First-principles data

Formula  Functional  Shortest W_ads–W_surf distance [Å]  Shortest F–W bond length between adsorbate and surface [Å]  max. W-F bond length (adsorbate) [Å]
WF₅_ads on tungsten (110)  rev-vdW-DF2  2.67  2.18  2.01